First-principles data

Crystal & Symmetry & Case & Method & Remark & Surface energy [J/m2] \\
\hline
Sc6GeS5 & C2/m & (010) surface, 5.5 Å film & r²SCAN+SOC & - & 1.1 \\
tetragonal FeNiCu$_2$ & P4mm, no. 99 & (110) facet, 7.1-Å-thick slab & rMS-RPBEl & doubtful: it includes the strain energy of another functional's geometry & 1.9 \\
monoclinic BaScAuS$_3$ & P2$_1$/m, no. 11 & (010) facet, 9.8-Å-thick slab & HISS & doubtful: it includes the strain energy of another functional's geometry & 0.4 \\
tetragonal NaMg$_2$InSe$_4$ & I$\bar{4}$2m, no. 121 & (100) facet, 12.5-Å-thick slab & GGA-PBEsol & - & 0.6 \\
tetragonal V$_4$SiSb$_2$ & I4/mcm, no. 140 & (101) facet, 8.4-Å-thick slab & WC & doubtful: it includes the strain energy of another functional's geometry & 1.8 \\
hexagonal V$_2$ZnN & P6$_3$/mmc, no. 194 & (10$\bar{1}$0) facet, 12.4-Å-thick slab & HSE & doubtful: it includes the strain energy of another functional's geometry & 2.6 \\
orthorhombic Ba$_2$Au$_2$Sn & Immm, no. 71 & (100) facet, 9.5-Å-thick slab & r²SCAN & - & 0.6 \\
orthorhombic Fe$_5$Ir & Cmmm, no. 65 & (010) facet, 17.3-Å-thick slab & GGA-PBEsol & - & 3.1 \\
hexagonal Sc$_2$NS & P6$_3$/mmc, no. 194 & (11$\bar{2}$0) facet, 6.6-Å-thick slab & HSE & doubtful: it includes the strain energy of another functional's geometry & 1.7 \\
monoclinic BaAuO$_2$ & C2/m, no. 12 & (110) facet, 20.6-Å-thick slab & PBEsol+D3(BJ) & doubtful: it includes the strain energy of another functional's geometry & 1.4 \\
orthorhombic Hf$_5$C$_4$N & Immm, no. 71 & (010) facet, 6.9-Å-thick slab & r²SCAN & - & 1.9 \\
tetragonal Ir$_4$CoAl$_5$ & P4/mmm, no. 123 & (110) facet, 8.4-Å-thick slab & GGA-PBEsol & - & 2.3 \\
orthorhombic Ta$_3$WMo$_8$ & Immm, no. 71 & (001) facet, 14.3-Å-thick slab & SCAN+rVV10 & doubtful: it includes the strain energy of another functional's geometry & 3.9 \\
monoclinic Ge$_3$Te$_4$ & C2/m, no. 12 & (110) facet, 11.4-Å-thick slab & GGA-PBEsol & - & 0.3 \\
cubic CaWF$_6$ & Fm$\bar{3}$m, no. 225 & (110) facet, 8.9-Å-thick slab & PET-MAD-S 1.6 (machine-learned potential) & - & 0.5 \\
orthorhombic La$_2$Ni$_2$Au & Cmmm, no. 65 & (110) facet, 11.3-Å-thick slab & LDA & doubtful: it includes the strain energy of another functional's geometry & 1.3 \\